Simulation summary

ordered PbAs0.5P0.5 (space group Amm2) was studied in DFT (PBEsol), where its heat of formation equals 0.13 eV atom⁻¹. Sn4Si9C (space group Cm) was studied in BEEF-vdW, where its heat of formation equals 0.26 eV atom⁻¹. Within DFT (PBEsol), In3TiCu2O6 (indium titanium copper oxide) (space group C2/m) (remark: doubtful) is found to have a heat of formation of -1.23 eV atom⁻¹. CaYLi2Sn2 (space group P-3m1) was studied in PET-MAD-S 1.6 (machine-learned potential), where its heat of formation equals -0.69 eV atom⁻¹. RuCuP (ruthenium copper phosphide) (space group F-43m) was studied in DFT-LDA, where its heat of formation equals -0.28 eV atom⁻¹. Within DFT (PBEsol), Cd2Zn2Se3Te (space group P3m1) is found to have a heat of formation of -0.50 eV atom⁻¹. Within OFR2, intermetallic Y3Ni2ZnAl3 (space group P-62m) (remark: doubtful: it includes the strain energy of another functional's geometry) is found to have a heat of formation of -0.54 eV atom⁻¹. LaAu4In3 (space group P4/mmm) was studied in r2SCAN+rVV10 (remark: doubtful: it includes the strain energy of another functional's geometry), where its heat of formation equals -0.41 eV atom⁻¹. Within HSE06 hybrid DFT, ordered Zn0.5Mg0.5Se (space group Pmc21) is found to have a heat of formation of -1.13 eV atom⁻¹. Within PET-OMat-S (machine-learned potential), Cu4InSn2Sb (space group Pmm2) is found to have a heat of formation of 0.04 eV atom⁻¹. KCrSe2 (potassium chromium selenide) (space group R-3m) was studied in DFT (PBEsol), where its heat of formation equals -0.79 eV atom⁻¹. ordered Co3Al2.5Ga1.5 (space group Pm) was studied in SevenNet-l3i5 (machine-learned potential), where its heat of formation equals -0.47 eV atom⁻¹. intermetallic MnFe4PdCo2 (space group Pmmm) was studied in r2SCAN meta-GGA (remark: doubtful: it includes the strain energy of another functional's geometry), where its heat of formation equals -0.04 eV atom⁻¹. Within DFT (PBEsol), A15 Nb3Ge is found to have a heat of formation of -0.34 eV atom⁻¹. Within DFT (PBEsol), MgY2Ag (space group Amm2) is found to have a heat of formation of -0.13 eV atom⁻¹. Within WC, AgCoS2 (space group P63/mmc) (remark: doubtful: it includes the strain energy of another functional's geometry) is found to have a heat of formation of -0.38 eV atom⁻¹.